Simulation summary

formula; case; method; result
[Pt(C2HO4)(H2O)3]⁺(aq); "square planar, singlet, ligand bound by 1 carboxyl O, protonated at carboxyl O; ligand, in any protonation state: oxalate"; ωB97M-V/SMD//B3LYP-D4 with no outer waters; "E(HOMO) -10.086 eV; lowest virtual orbital energy εL (possibly a diffuse state) 0.289 eV; gas-to-solution transfer energy (continuum solvent model) -393.0 kJ mol⁻¹; total dipole moment (COM origin) 16.72 D"
[MoO2(C4H4O5)(OH)(H2O)]− in water; "distorted octahedral, singlet, ligand bound by 1 alcohol O and 1 carboxyl O, protonated at carboxyl O; ligand, in any protonation state: L-malate"; ωB97M-V/SMD//B3LYP-D4 with no outer waters; "E(HOMO) -9.753 eV; lowest virtual orbital energy εL (possibly a diffuse state) 0.434 eV; gas-to-solution transfer energy (continuum solvent model) -309.7 kJ mol⁻¹; total dipole moment (COM origin) 12.28 D"
[Ru(C2H3N3)2(H2O)4]²⁺ in aqueous solution; "octahedral, singlet, ligand bound by 2 ring N, protonated at ring N ×2; ligand, in any protonation state: 1,2,4-triazole"; ωB97M-V/SMD//B3LYP-D4 with no outer waters; "E(HOMO) -8.088 eV; lowest virtual orbital energy εL (possibly a diffuse state) 0.508 eV; gas-to-solution transfer energy (continuum solvent model) -792.9 kJ mol⁻¹; total dipole moment (COM origin) 8.99 D"
[Cr(C2H4NO2)(OH)(H2O)3]⁺(aq); "octahedral, quartet, ligand bound by 1 amine N and 1 carboxyl O; ligand, in any protonation state: glycinate"; ωB97M-V/SMD//B3LYP-D4 with no outer waters; "E(HOMO) -9.904 eV; lowest virtual orbital energy εL (possibly a diffuse state) 0.445 eV; gas-to-solution transfer energy (continuum solvent model) -395.0 kJ mol⁻¹; total dipole moment (COM origin) 10.14 D"
aqueous [Co(C5HF6O2)(H2O)4]⁺; "octahedral, quartet, ligand bound by 2 carbonyl O; ligand, in any protonation state: hexafluoroacetylacetonate"; ωB97M-V/SMD//B3LYP-D4 with no outer waters; "E(HOMO) -9.538 eV; lowest virtual orbital energy εL (possibly a diffuse state) -0.305 eV; gas-to-solution transfer energy (continuum solvent model) -337.0 kJ mol⁻¹; total dipole moment (COM origin) 19.51 D"
[Y(C3H2O4)(OH)(H2O)4] in aqueous solution; "pentagonal bipyramidal, singlet, ligand bound by 2 carboxyl O; ligand, in any protonation state: malonate"; ωB97M-V/SMD//B3LYP-D4 with no outer waters; "E(HOMO) -9.773 eV; lowest virtual orbital energy εL (possibly a diffuse state) 0.484 eV; gas-to-solution transfer energy (continuum solvent model) -359.4 kJ mol⁻¹; dipole moment 28.83 D"
aqueous [Y(C6H4O2)(OH)(H2O)5]; "dodecahedral, singlet, ligand bound by 2 phenolic O; ligand, in any protonation state: catecholate"; ωB97M-V/SMD//B3LYP-D4 with no outer waters; "E(HOMO) -7.131 eV; lowest virtual orbital energy εL (possibly a diffuse state) 0.528 eV; gas-to-solution transfer energy (continuum solvent model) -221.5 kJ mol⁻¹; dipole moment 15.72 D"
[TaO(C2H4NO2)2(OH)2]− in water; "pentagonal bipyramidal, singlet, ligand bound by 2 amine N and 2 carboxyl O; ligand, in any protonation state: glycinate"; ωB97M-V/SMD//B3LYP-D4 with no outer waters; "E(HOMO) -9.999 eV; lowest virtual orbital energy εL (possibly a diffuse state) 0.859 eV; gas-to-solution transfer energy (continuum solvent model) -330.0 kJ mol⁻¹; total dipole moment (COM origin) 4.09 D"
[Sn(H2PO4)2(H2O)] in aqueous solution; "distorted trigonal pyramidal, singlet, ligand bound by 2 phosphoryl O, protonated at phosphoryl O ×4; ligand, in any protonation state: phosphate"; ωB97M-V/SMD//B3LYP-D4 with no outer waters; "E(HOMO) -10.442 eV; lowest virtual orbital energy εL (possibly a diffuse state) 0.500 eV; gas-to-solution transfer energy (continuum solvent model) -138.5 kJ mol⁻¹; dipole moment 13.95 D"
[Ni(C3H4N2)2(OH)(H2O)3]⁺(aq); "octahedral, triplet, ligand bound by 2 ring N, protonated at ring N ×2; ligand, in any protonation state: imidazole"; ωB97M-V/SMD//B3LYP-D4 with no outer waters; "E(HOMO) -9.111 eV; lowest virtual orbital energy εL (possibly a diffuse state) 0.645 eV; gas-to-solution transfer energy (continuum solvent model) -283.2 kJ mol⁻¹; total dipole moment (COM origin) 9.54 D"
[CuI2(H2O)3] in aqueous solution; square pyramidal, doublet; ωB97M-V/SMD//B3LYP-D4 with no outer waters; "E(HOMO) -8.371 eV; lowest virtual orbital energy εL (possibly a diffuse state) -1.778 eV; gas-to-solution transfer energy (continuum solvent model) -126.8 kJ mol⁻¹; dipole moment 14.19 D"
[Ba(HPO4)(H2O)7] in aqueous solution; "distorted dodecahedral, singlet, ligand bound by 1 phosphoryl O, protonated at phosphoryl O; ligand, in any protonation state: phosphate"; ωB97M-V/SMD//B3LYP-D4 with no outer waters; "E(HOMO) -9.421 eV; lowest virtual orbital energy εL (possibly a diffuse state) 0.308 eV; gas-to-solution transfer energy (continuum solvent model) -380.4 kJ mol⁻¹; dipole moment 31.59 D"
aqueous [Fe(C5H11NO2S)(OH)(H2O)4]²⁺; "octahedral, sextet, ligand bound by 1 carboxyl O, protonated at amine N; ligand, in any protonation state: L-methioninate"; ωB97M-V/SMD//B3LYP-D4 with no outer waters; "E(HOMO) -8.999 eV; lowest virtual orbital energy εL (possibly a diffuse state) -1.332 eV; gas-to-solution transfer energy (continuum solvent model) -855.8 kJ mol⁻¹; total dipole moment (COM origin) 12.99 D"
[Mn(C2O4)(OH)(H2O)3]− in water; "octahedral, sextet, ligand bound by 2 carboxyl O; ligand, in any protonation state: oxalate"; ωB97M-V/SMD//B3LYP-D4 with no outer waters; "E(HOMO) -8.123 eV; lowest virtual orbital energy εL (possibly a diffuse state) 0.616 eV; gas-to-solution transfer energy (continuum solvent model) -456.6 kJ mol⁻¹; total dipole moment (COM origin) 21.36 D"
[TiO(C6H5O)(OH)3]²⁻ dianion in the aqueous phase; "distorted square pyramidal, singlet, ligand bound by 1 phenolic O; ligand, in any protonation state: phenolate"; ωB97M-V/SMD//B3LYP-D4 with no outer waters; "E(HOMO) -7.872 eV; lowest virtual orbital energy εL (possibly a diffuse state) 0.930 eV; gas-to-solution transfer energy (continuum solvent model) -862.7 kJ mol⁻¹; total dipole moment (COM origin) 15.71 D"